Simulation summary

With HSE06 ΔSCF on r2SCAN+rVV10 geometries, we obtain for a surface Al atom (bonded to 3 O, and to I of the adsorbate; 0.5 Å above the adsorbate-free surface's top heavy atom) beside reacted TiI4 (split into I3Ti (on Al and O) and I (on Al)) on clean α-Al2O3(0001) (adsorbate coverage of 0.73 per nm²) (remark: its lab check passed, but had no case like this; other products may be lower) a core-level Al 2p3/2 binding-energy shift (relative to the substrate's own line) of -0.88 eV.